Simulation summary

Q: What does DD-PBE0 give for one added water molecule (whole or as two hydroxyls) in amorphous InGaZnO4 of low density (5.53 g/cm³) (at a site beside a void where it rests at charge 0 as two hydroxyls, with O bonded to Ga at 1.87 Å, Zn at 1.94 Å, and O bonded to Zn at 2.02 Å, Zn at 2.02 Å, In at 2.42 Å) (remark: a learned potential made the glass; not checked against measurements, and a related check on crystals missed; one site in one model)?
A: The energy of two hydroxyls relative to the intact molecule is -0.01 eV.